HSE12 gives Cs2BaCd2Te4 (010) (#12) (4.7 Å thick film) a theoretical smallest direct gap of 2.945 eV.